Simulation summary

HSE run on InLuCs2I6 (P4/mmm), P4/mmm configuration, 67% heteroatomic pairs (remark: doubtful: it includes the strain energy of another functional's geometry) finished: relative energy E_rel (reference: Fm-3m ordering) = 81.96 meV/atom